First-principles data

## monoclinic ZrTiO<sub>4</sub> in P2<sub>1</sub>/m, at p = 6 GPa
DFT-LDA results
remark: doubtful: the cell's symmetry or starting geometry may have kept it from a lower structure
harmonic average of the effective mass of holes over crystal directions: 1.931 m0